{"compound": "diamond cubic Si", "space_group": "Fd-3m", "system": "Pt on Si's site next to interstitial O, charge -1, spin 1/2, about Cs symmetry, nucleus: Pt with 4 Si at 2.29 to 2.34 Å, part of the defect and with the most spin", "method": "r2SCAN on HSE06 geometries", "remark": "transition-metal guests' couplings missed their lab check; sensitive to the k-mesh; rough, as it's sensitive to the k-mesh; the orbital term is left out, and may be large; in a test radical the isotropic part was over 25% off the all-electron value", "b(¹⁹⁵Pt) (A_∥ = a_iso + 2b) [MHz]": 261}
{"compound": "the gas-phase ion-pair formation e⁻ + Si(SiH3) → Si⁺ + SiH3⁻ + e⁻", "method": "ωB97M-V//ωB97X-D3(BJ)", "remark": "not checked against measurements", "thermodynamic threshold energy at 0 K [eV]": 8.98}
{"compound": "gas-phase protolysis Pt(CH3)2(cod) + HCOOH → Pt(HCOO)(CH3)(cod) + CH4", "system": "cod: 1,5-cyclooctadiene", "method": "transition-state theory with Eckart tunneling on PBE0-D3(BJ)//ωB97X-D3(BJ)", "remark": "the same calculation in ωB97M-V missed its lab check on rates", "log₁₀ of the second-order rate constant (cm³ molecule⁻¹ s⁻¹) in the infinite-pressure limit at 100 °C": -24.6, "log₁₀ of the second-order rate constant (cm³ molecule⁻¹ s⁻¹) in the infinite-pressure limit at 200 °C": -22.6, "log₁₀ of the second-order rate constant (cm³ molecule⁻¹ s⁻¹) in the infinite-pressure limit at 300 °C": -21.2, "log₁₀ of the second-order rate constant (cm³ molecule⁻¹ s⁻¹) in the infinite-pressure limit at 400 °C": -20.2}
{"compound": "OH-terminated amorphous SiO2 (4.1 OH nm⁻²)", "system": "reaction O-[C4H12NSi]* + Hf(NEtMe)4 → O-Hf(NEtMe)3* + [C4H12NSi]NEtMe (Hf(NEtMe)4 = tetrakis(ethylmethylamido)hafnium) at a full inhibitor layer of bis(dimethylamino)dimethylsilane (bound by SiMe2(NMe2)2 + H* → SiC4H12N* + C2H7N; 2.1 per nm²), 1.45 nm² supercell", "method": "ωB97M-V//r2SCAN+rVV10", "remark": "not checked against measurements; an unconfirmed saddle; one patch of a glass that a learned potential made; the slab has a lower form", "saddle-point energy relative to the isolated reactants [eV]": 1.25, "activation barrier relative to the adsorbed state [eV]": 2.14}
{"compound": "gas-phase reaction AlH(CH3)F → AlF + CH4", "method": "ωB97M-V//PBE0-D3(BJ)", "remark": "not checked against measurements", "ΔH_rxn at 298 K [kJ mol⁻¹]": 43.5}
{"compound": "InGaZnO4 in the amorphous phase", "system": "O atom (bonded to 2 Ga and 1 Zn; 3.83 Å from the defect) at an O vacancy holding one H (charge -1; as H on metal; the missing O was bonded to 2 Ga and 1 Zn; nearest metals Ga at 1.6 Å, Zn at 1.6 Å, Ga at 1.9 Å, Zn at 3.6 Å and Ga at 3.8 Å)", "method": "DFT-r2SCAN", "remark": "not checked against measurements; a learned potential made the glass; metals trap two of the electrons, and in HSE06 such forms are almost never as stable as charge +1; includes a lasting rearrangement of the glass; without the cell's charged background, about 0.2 eV higher per unit of positive charge; with the core hole its sign may differ", "initial-state O 1s core-level binding energy shift relative to the O average in the defect-free film [eV]": 0.56, "initial-state O 1s core-level shift (CLS) from the same atom's binding energy in the pristine structure [eV]": -0.13}
{"compound": "In4AsP3", "space_group": "P-43m", "system": "interstitial Ta, an ordered alloy", "method": "r2SCAN+rVV10 with HSE06 band edges", "remark": "a lower state may be missing", "minimum stable charge state [e]": 0.00}
{"compound": "the gas-phase ion-pair formation e⁻ + FeI(CO)2 → Fe(CO)2⁺ + I⁻ + e⁻", "method": "PBE0-D3(BJ)//ωB97X-D3(BJ)", "remark": "not checked against measurements", "thermodynamic threshold energy at 0 K [eV]": 6.53}
{"compound": "amorphous In-Ga-Zn oxide (In:Ga:Zn = 1:2:1)", "system": "Ga atom (bonded to 4 O at 1.81 to 1.92 Å) (the 2nd highest in coupling of 3 such), defect-free, quenched sample 2", "method": "LAK on r2SCAN geometries", "remark": "such values missed their lab check; a learned potential made the glass", "⁷¹Ga NMR quadrupolar coupling parameter C_Q [MHz]": 16.8}
{"compound": "amorphous SiO2 on (010) β-Ga2O3", "system": "O atom (bonded to 2 Si at 1.61 Å with an angle of 127°; 6.2 Å into the amorphous SiO2 from the interface) in a stack", "method": "r2SCAN ΔSCF on HSE06 geometries", "remark": "atoms' shifts narrowly missed their lab check; one small model of the interface; includes this model's interface dipole", "O 1s BE shift vs. the mean BE inside β-Ga2O3 [eV]": 0.81}
{"compound": "amorphous In-Ga-Zn oxide (In:Ga:Zn = 1:1:2)", "system": "O atom (bonded to 4 In at 2.15 to 2.41 Å), defect-free, quenched sample 3", "method": "r2SCAN with semicore states", "remark": "such values missed their lab check; a learned potential made the glass", "¹⁷O NMR quadrupolar coupling parameter C_Q [MHz]": -1.89}
{"compound": "monoclinic (P21/c) ZrO2", "system": "clamped to the polar phase's (111) plane at +2% biaxial strain, in its own lowest orientation", "method": "r2SCAN+rVV10", "cell volume normalized per cation site [Å3]": 33.93, "(σ_xx + σ_yy)/2 with z along the plane normal, tensile positive [GPa]": -1.7}
{"compound": "scission of surface-bound CCHCC into surface-bound CHCC and a carbon adatom on Ru(0001)", "method": "harmonic transition-state theory on r2SCAN+rVV10//rev-vdW-DF2", "remark": "the same calculation in rev-vdW-DF2 missed its lab check on barriers", "log₁₀ of the forward rate constant k_f (s⁻¹) at 200 °C": 1.7, "log₁₀ of the forward rate constant k_f (s⁻¹) at 300 °C": 3.7, "log₁₀ of the forward rate constant k_f (s⁻¹) at 400 °C": 5.1, "common logarithm of the rate constant of the back reaction in s⁻¹ per site, at 300 °C and unit coverages": 1.2}
{"compound": "TaN(10-11) surface reaction CH3NH2* → CH3NH* + H* (ε phase, N-terminated slab)", "method": "r2SCAN+rVV10//rev-vdW-DF2", "remark": "not checked against measurements", "Δ_rE for separately adsorbed species [eV]": -1.19}
{"compound": "Mo(110), with half a layer of O in threefold hollows (2×1)", "system": "C atom (in CH3O; bonded to 3 H and O) of the adsorbed product of the step MeOH → OMe* + H* (MeOH dissociates at a bond to H), coverage 0.89 per nm²", "method": "PBEsol ΔSCF on r2SCAN+rVV10 geometries", "remark": "the product may have lower forms", "C 1s binding energy (referenced to the Fermi level, calibrated to one measured line) [eV]": 285.90}
{"compound": "a-WO3 surface (4.1 OH nm⁻²) representing the native oxide of tungsten", "system": "reaction O-H* + Ru(tmm)(CO)3 → O-Ru(CO)3(tmm·H)* (Ru(tmm)(CO)3 = tricarbonyl(trimethylenemethane)ruthenium) at a full inhibitor layer of acetic acid (bound by AcOH + OH* → C2H3O2* + H2O; 3.4 per nm²), in-plane cell area 1.46 nm², pressure of the gas 10 Pa", "method": "transition-state theory on optB88-vdW//r2SCAN+rVV10", "remark": "not checked against measurements; an unconfirmed saddle; one patch of a glass that a learned potential made; with estimated vibrations", "log10 of the forward rate constant from the adsorbed state (s⁻¹) at 250 °C": 0.8}
{"compound": "the second transition state in the aqueous cleavage of the Si-O bond of Si(OH)3-OSiH3 (a cluster model of SiO2) by F⁻", "system": "4 further explicit waters, etchant at 1 mol/L, associative path; at this point: Si-O breaks", "method": "ωB97M-V/SMD//B3LYP-D4", "WBI of the Si–O bond to the leaving group": 0.20, "IAO partial charge of the central Si [e]": 1.95, "net atomic charge of the leaving O from IAO population analysis [e]": -1.05}
{"compound": "N2H4(ads) → NH2NH(ads) + H(ads) on MeCp-covered Ir(111) (1.9 MeCp/nm²)", "system": "surface cell area 1.61 nm²", "method": "rev-vdW-DF2", "remark": "not checked against measurements", "Δ_rE for separately adsorbed species [eV]": -0.22}
{"compound": "reactant complex of the gas-phase protolysis MoO2Cl2 + (CH3)2NNH2 → MoO2(CH3N(CH3)NH)Cl + HCl", "system": "spin multiplicity 1", "method": "r2SCAN-D4//ωB97X-D3(BJ)", "remark": "not checked against measurements", "enthalpy relative to the separated reactants at 298 K [kJ mol⁻¹]": -87.8}
{"compound": "splitting of adsorbed SiCl3CH3 into adsorbed SiCl2CH3 and one chlorine adatom on the silicon-terminated (210) face of HfSi (axis lengths b < c < a)", "method": "optB88-vdW//rev-vdW-DF2", "remark": "the same calculation in rev-vdW-DF2 missed its lab check", "forward activation barrier from the adsorbed reactant [eV]": 0.33, "transition-state energy referenced to the vapor-phase reactant [eV]": -0.47}
{"compound": "I⁺ fragment ion production via e⁻ + SOI2 → SOI + I⁺ + 2e⁻ in the gas phase", "method": "PBE0-D3(BJ)//ωB97X-D3(BJ)", "remark": "not checked against measurements", "thermodynamic threshold energy at 0 K [eV]": 11.45}
{"compound": "gas-phase reaction PtF5 → PtF4 + F", "method": "optB88-vdW//PBE0-D3(BJ)", "remark": "not checked against measurements; spin-orbit coupling is treated only roughly", "ΔH_rxn at 298 K [kJ mol⁻¹]": 171.1}
{"compound": "single Ru atom adsorbed on a free-standing 1H-MoS2 monolayer containing one substitutional Nb at one Mo site", "system": "as-landed position, N_sheet = 81 with PBC", "method": "r2SCAN+rVV10", "highest occupied eigenvalue aligned to the electrostatic vacuum potential on the atom's side [eV]": -5.61, "absolute LUMO level on the vacuum scale, atom side [eV]": -4.56}
{"compound": "the gas-phase dissociative ionization e⁻ + La(iPrCp)2 → La(iPrCp) + iPrCp⁺ (rearranged) + 2 e⁻", "method": "ωB97M-V//ωB97X-D3(BJ)", "remark": "not checked against measurements; a ground state's spin is unsure; spin-contaminated", "thermodynamic threshold energy at 0 K [eV]": 11.33}